Calculated properties

| crystal | space group | system | theory | remark | result |
|---|---|---|---|---|---|
| (010) Si3CSn2 surface | Cm | 5.8 Å film | r2SCAN | - | E_vac − EF 4.93 eV |
| (101) HfTa5Mo4 surface | P4/mmm | 9.5 Å film | HISS | doubtful: it includes the strain energy of another functional's geometry | surface energy σ 3.12 J/m^2 |
| (11-20) Sr2AgO2Br surface | R-3m | 6.0 Å film | HSE12s | - | ionization potential (IP) 4.86 eV |
| Ti2NbCo3 | Imma | - | PET-OMat-S (machine-learned potential) | without LO-TO splitting | highest-frequency Γ mode without LO–TO splitting 302 cm⁻¹ |
| Ba3ScHf2O9 | P-3m1 | neutral hafnium vacancy (VHf), 30-atom cell | optB86b-vdW | - | average DOS within approximately ±0.4 eV of the Fermi level 0.966 states/eV per atom |
| Tl4PbTe3 | I4/mcm | substitutional chlorine on the tellurium site (ClTe) (8-fold site), 1 in 12 | r²SCAN+rVV10 | doubtful: it includes the strain energy of another functional's geometry | substitution energy -0.64 eV |
| Ca2Ni3GaSi4 | P-4m2 | substitutional strontium on the calcium site (SrCa), 1 in 8 | r2SCAN | - | a 3.976 Å; unit-cell parameter c 9.907 Å; mean dopant-site bond length (CN = 16) 3.137 Å; change in average atomic volume 0.966 % |
| (100) Mg2ZnO3 surface | Cmc21 | 9.8 Å film | MACE-MPA-0 (machine-learned potential) | - | surface energy σ 1.35 J/m^2 |
| (100) BaIr2BAs surface | I4mm | 6.0 Å film | PBEsol | - | surface energy σ 1.47 J/m^2 |
| 4Hb-TaS2 | P63/mmc | - | HSE06+D3(BJ) | - | average DOS within approximately ±0.4 eV of the Fermi level 0.404 states/eV per atom |
| MgRuGa | - | (110) film, about 14 Å thick | SG4 | - | E_vac − EF 4.14 eV |
| Tl2S2Te | Cmc21 | (110) surface, 11.9 Å film | PBEsol | - | conduction band minimum below the vacuum level 3.87 eV |